Computed values

[DFT-HSE06] GaN (gallium nitride), Ca-F pair (CaGa–FN), charge 0, spin 1/2, about C1 symmetry, nucleus: N with 4 Ga at 1.93 to 1.95 Å, 4.84 Å from the atom with the most spin (remark: this charge is never the stable one): principal component of A(¹⁴N) with the smallest absolute value = 4.19 MHz, intermediate-magnitude principal value of the ¹⁴N hyperfine tensor = 4.19 MHz, A(¹⁴N) principal value (largest in magnitude) = 5.61 MHz, core-polarization correction to the ¹⁴N Fermi-contact hyperfine coupling = -0.38 MHz
[DFT-HSE06] AlN (aluminum nitride), Be-Ca pair (BeAl–CaAl), charge -1, spin 1/2, about C1 symmetry, nucleus: N with 1 Be at 1.80 Å and 3 Al at 1.88 to 1.89 Å, 2.62 Å from the atom with the most spin: principal component of A(¹⁴N) with the smallest absolute value = 9.19 MHz, intermediate-magnitude principal value of the ¹⁴N hyperfine tensor = 9.21 MHz, A(¹⁴N) principal value (largest in magnitude) = 26.8 MHz, core-polarization correction to the ¹⁴N Fermi-contact hyperfine coupling = -5.62 MHz
[DFT-HSE06] monoclinic HfO2 (P21/c), Ba on Hf's site next to N on O's site, charge +2, spin 1/2, on the O site with 3 Hf at a mean 2.08 Å, about C1 symmetry, nucleus: N with 2 O at 1.34 to 1.36 Å, 2 Hf at 2.26 to 2.67 Å and 1 Ba at 2.85 Å, part of the defect and with the most spin: principal component of A(¹⁴N) with the smallest absolute value = 9.48 MHz, intermediate-magnitude principal value of the ¹⁴N hyperfine tensor = 11.1 MHz, A(¹⁴N) principal value (largest in magnitude) = 127 MHz, core-polarization correction to the ¹⁴N Fermi-contact hyperfine coupling = -38.0 MHz
[DFT-HSE06] h-BN (P63/mmc), O on N's site next to a vacancy of B, at the measured lattice, charge -1, spin 1/2, about C2v symmetry, nucleus: N with 2 B at 1.39 to 1.40 Å, with the most spin, mean of 2 alike: principal component of A(¹⁴N) with the smallest absolute value = 77.5 MHz, intermediate-magnitude principal value of the ¹⁴N hyperfine tensor = 80.6 MHz, A(¹⁴N) principal value (largest in magnitude) = 145 MHz, core-polarization correction to the ¹⁴N Fermi-contact hyperfine coupling = -21.5 MHz